DFT results

amorphous HfO2 with 6.7 OH per nm², reaction O-H* + HfCl4 → O-HfCl3* + HCl at a full inhibitor layer of (dimethylamino)trimethylsilane (bound by SiMe3(NMe2) + H* → SiC3H9* + C2H7N; 2.5 per nm²), less one molecule per cell,, 1.19 nm² cell, gas at 10 Pa by transition-state theory on ωB97M-V//r2SCAN+rVV10 (remark: not checked against measurements; from a constrained structure, not a true saddle; one patch of a glass that a learned potential made; other bonds change too; the products lie above the transition state; with estimated vibrations) -> log10 of the net rate per site in s⁻¹, ignoring competing reactions (150 °C) -6.9, log10 of the net rate per site in s⁻¹, ignoring competing reactions (250 °C) -3.1, log10 of the net rate per site in s⁻¹, ignoring competing reactions (350 °C) -0.5
lanthanum disilicide (LaSi2) [I4_1/amd], 0.2 at.% Si-rich by r2SCAN + dilute-defect thermodynamics (remark: this method missed its lab check on diffusion in compounds; a lower path may exist) -> effective activation energy at 300 °C of diffusion by the La vacancy, formation plus migration (in the basal plane) 3.32 eV, effective activation energy at 300 °C of diffusion by the divacancy, formation plus migration (in the basal plane) 2.97 eV, effective activation energy at 300 °C of diffusion by the La interstitial, formation plus migration (in the basal plane) 8.97 eV, effective activation energy at 300 °C of diffusion by the Si interstitial, formation plus migration (in the basal plane) 2.95 eV